Simulation summary

compound  symmetry  system  functional  remark  result
YSc2InN4  I-4m2  -  GGA-PBEsol  -  hole effective mass (harmonic mean over directions) 0.396 m_e
ordered Cd0.5Zn0.5Te  R3m  -  DFT-LDA  -  hole effective mass (harmonic mean over directions) 0.161 m_e
Ba2ZrPbO6  P4/mmm  +0.5% biaxial strain in the (110) plane  vdW-DF-C09  doubtful  hole effective mass (harmonic mean over directions) 1.183 m_e
ordered W0.75Mo0.25S2  P-6m2  +1.2% biaxial strain in the (0001) plane  GFN1-xTB (tight binding)  -  hole effective mass (harmonic mean over directions) 0.662 m_e; strain-induced change in total energy 3.408 meV per atom; mean in-plane stress (negative in compression) 2.604 GPa
wurtz-stannite MgCu2SiSe4  -  -1.5% uniaxial strain along [100]  GGA-PBEsol  -  hole effective mass (harmonic mean over directions) 0.373 m_e; strain-induced change in total energy 1.045 meV per atom; tension-positive uniaxial stress -0.992 GPa
Sc2AlB3N6  P-6  on the lattice of Ga2AlB3N6  PBE+D3(BJ)  doubtful  hole effective mass (harmonic mean over directions) 2.054 m_e
ordered In0.5Al0.5N  Pna21  +1% uniaxial strain along [010]  r²SCAN  -  hole effective mass (harmonic mean over directions) 0.568 m_e; strain-induced change in total energy 0.847 meV per atom; tension-positive uniaxial stress 2.271 GPa
Cd3Ga2O6  R3m  -  mBJ  -  hole effective mass (harmonic mean over directions) 2.133 m_e